| compound | space group | method | formation energy from the elements [eV per atom] |
|---|---|---|---|
| Ba6CuAg | P-31c | DFT-r2SCAN | 0.0 |